Simulation summary

AlGaN₂ (#123), -3% strain applied along the [100] axis by HSE06 => calculated Eg 2.45 eV
Au₂BrI (#113) by evGW0@r2SCAN => calculated Eg 2.55 eV